Task: estimate the GGA-PBEsol result for Ba6FeCoC8 (space group P-1).
Answer: mean interatomic distance between iron and its 2 nearest neighbouring atoms 1.845 Å